{"compound": "a shorted capacitor of polar (Pca21) HfO2 (001) between VO2-ended SrVO3(001) electrodes", "system": "8 cation planes thick, cubic perovskite SrVO3 strained to fit the film, abrupt single-domain model, polarization counted from cubic fluorite", "method": "r2SCAN+rVV10", "remark": "this method missed its lab check; the electrode is strained by up to 7.2%; an electrode reconstructed; sensitive to spin; includes any change in the interface's bonding", "change in the electron barrier on polarization switching (pointing away from the electrode minus toward it) [eV]": -0.60, "change in the electron barrier on polarization switching (pointing away from the electrode minus toward it, scaled to a thick film) [eV]": -0.52, "effective screening length [Å]": -0.042}
{"compound": "(001)-oriented polar orthorhombic Hf0.5Zr0.5O2 (space group Pca2_1) between short-circuited (110)-oriented tungsten electrodes", "system": "8 cation planes thick, ordered alloy, bcc W strained to fit the film, abrupt single-domain model, polarization counted from cubic fluorite, with 1/2 N added for each outermost cation at its top interface, at the bottom electrode", "method": "PBEsol with a finer k-mesh on r2SCAN+rVV10 geometries", "remark": "the same calculation in r2SCAN+rVV10 missed its lab check; includes any change in the interface's bonding", "change in the electron barrier on polarization switching (pointing away from the electrode minus toward it) [eV]": -0.26}
{"compound": "shorted PbTiO3-based FeCAP (P4mm phase, (001) orientation) with Cr(001) electrodes", "system": "abrupt interfaces, bcc Cr metal strained to match a single-domain, TiO2-terminated film of 17 cation planes", "method": "spin-polarized r2SCAN+rVV10 on geometries relaxed without spin", "remark": "the same calculation in r2SCAN+rVV10 missed its lab check; carriers spilled into the film in r2SCAN+rVV10, so barriers and fields reflect a pinned band edge, not the interface; includes any change in the interface's bonding", "change in the electron barrier on polarization switching (pointing away from the electrode minus toward it) [eV]": 0.52}
{"compound": "shorted PbTiO3-based FeCAP (P4mm phase, (001) orientation) with Pt(001) electrodes", "system": "13 cation planes thick, ending in TiO2, fcc Pt strained to fit the film, abrupt single-domain model", "method": "LDA on r2SCAN+rVV10 geometries", "remark": "the same calculation in r2SCAN+rVV10 missed its lab check; a band edge is near the Fermi level in r2SCAN+rVV10, so carriers may spill into the film; includes any change in the interface's bonding", "change in the electron barrier on polarization switching (pointing away from the electrode minus toward it) [eV]": 0.52}
{"compound": "(0001)-oriented wurtzite AlN between short-circuited titanium-terminated TiN(111) electrodes", "system": "sharp-interface monodomain model, 8 cation planes, TiN (NaCl prototype, Fm-3m) strained to the film's in-plane cell", "method": "r2SCAN+rVV10", "remark": "this method missed its lab check; sensitive to spin; includes any change in the interface's bonding", "change in the electron barrier on polarization switching (pointing away from the electrode minus toward it) [eV]": -0.37, "change in the electron barrier on polarization switching (pointing away from the electrode minus toward it, scaled to a thick film) [eV]": -0.37, "effective screening length [Å]": -0.012}
{"compound": "short-circuited Ru/wz-AlN/Ru heterostructure with all layers (0001)-oriented", "system": "8 cation planes thick, hcp Ru strained to fit the film, abrupt single-domain model", "method": "TASK on r2SCAN+rVV10 geometries", "remark": "the same calculation in r2SCAN+rVV10 missed its lab check; sensitive to the k-mesh; includes any change in the interface's bonding", "change in the electron barrier on polarization switching (pointing away from the electrode minus toward it) [eV]": -0.13}
{"compound": "a shorted capacitor of polar (Pca21) HfO2 (001) between Ti-ended TiN(111) electrodes", "system": "6 cation planes thick, rock-salt TiN strained to fit the film, abrupt single-domain model, polarization counted from cubic fluorite", "method": "RPBE on r2SCAN+rVV10 geometries", "remark": "the same calculation in r2SCAN+rVV10 missed its lab check; the film is so thin that its interfaces distort its middle; includes any change in the interface's bonding", "change in the electron barrier on polarization switching (pointing away from the electrode minus toward it) [eV]": -0.09}
{"compound": "Al(111)/w-Al0.67Sc0.33N(0001)/Al(111) capacitor in short circuit", "system": "8 cation planes thick, ordered alloy with zigzag chains of the rarer cation, fcc Al strained to fit the film, abrupt single-domain model, with 1/3 N removed for each outermost cation at its top interface, at the top electrode", "method": "r2SCAN+rVV10", "remark": "this method missed its lab check; an electrode reconstructed; includes any change in the interface's bonding", "change in the electron barrier on polarization switching (pointing away from the electrode minus toward it) [eV]": 0.25, "change in the electron barrier on polarization switching (pointing away from the electrode minus toward it, scaled to a thick film) [eV]": 0.25, "effective screening length [Å]": 0.010}